Simulation summary

| compound | case | functional | remark | result |
|---|---|---|---|---|
| a-SiO2 with a surface OH coverage of 4.1 per nm² | tetrakis(ethylmethylamido)hafnium adsorbed, 1.45 nm² surface unit cell | transition-state theory on rev-vdW-DF2//r2SCAN+rVV10 | not checked against measurements; one patch of a glass that a learned potential made; the slab has a lower form | Arrhenius activation energy for molecular desorption (250 °C) 1.23 eV; log10 of the first-order rate constant for molecular desorption in s⁻¹ at 150 °C 7.2; log10 of the first-order rate constant for molecular desorption in s⁻¹ at 250 °C 10.0; log10 of the first-order rate constant for molecular desorption in s⁻¹ at 350 °C 11.9 |
| β-Si3N4(0001) surface with OH and NH densities of 6.0 and 6.0 nm⁻², respectively | HfCl4 adsorbed on a full inhibitor layer of bis(dimethylamino)dimethylsilane (bound by SiMe2(NMe2)2 + H* → SiC4H12N* + C2H7N; 2.0 per nm²), 1.50 nm² surface unit cell | transition-state theory on rev-vdW-DF2//r2SCAN+rVV10 | not checked against measurements; the slab has a lower form; with estimated vibrations | Arrhenius activation energy for molecular desorption (250 °C) 0.66 eV; log10 of the first-order rate constant for molecular desorption in s⁻¹ at 150 °C 10.2; log10 of the first-order rate constant for molecular desorption in s⁻¹ at 250 °C 11.7; log10 of the first-order rate constant for molecular desorption in s⁻¹ at 350 °C 12.7 |
| a-HfO2 with a surface OH coverage of 6.7 per nm² | tricarbonyl(trimethylenemethane)ruthenium adsorbed on a full inhibitor layer of 3-hexyne (bound by hexyne + H* → C6H11*; 2.5 per nm²), 1.19 nm² surface unit cell | transition-state theory on ωB97M-V//r2SCAN+rVV10 | not checked against measurements; one patch of a glass that a learned potential made; with estimated vibrations | Arrhenius activation energy for molecular desorption (250 °C) 0.52 eV; log10 of the first-order rate constant for molecular desorption in s⁻¹ at 150 °C 11.3; log10 of the first-order rate constant for molecular desorption in s⁻¹ at 250 °C 12.5 |
| bare tungsten(110) | MoCl5 adsorbed on a full inhibitor layer of hexafluoroacetylacetone (enol) (bound by Hhfac → C5HO2F6* + ½ H2; 2.0 per nm²), 1.48 nm² surface unit cell | transition-state theory on r2SCAN+rVV10 | not checked against measurements; with estimated vibrations | Arrhenius activation energy for molecular desorption (400 °C) 2.95 eV; log10 A (s⁻¹), molecular desorption, 400 °C 18.7; log10 of the first-order rate constant for molecular desorption in s⁻¹ at 250 °C -9.8; log10 of the first-order rate constant for molecular desorption in s⁻¹ at 400 °C -3.4; log10 of the first-order rate constant for molecular desorption in s⁻¹ at 550 °C 0.6 |